First-principles data

Q: What does DD-PBE0 on HSE06 geometries give for the point defect Ag_{Zr} in monoclinic zirconia [P2₁/c, no. 14] (charge -2, spin 1/2, about C1 symmetry, nucleus: Ag with 4 O at 2.07 to 2.21 Å, part of the defect and with the most spin) (remark: transition-metal guests' couplings missed their lab check; the orbital term is left out, and may be large)?
A: The isotropic ¹⁰⁷Ag hyperfine coupling a is 115 MHz and the axial ¹⁰⁷Ag hyperfine coupling b (A∥ = a + 2b) is 34.6 MHz.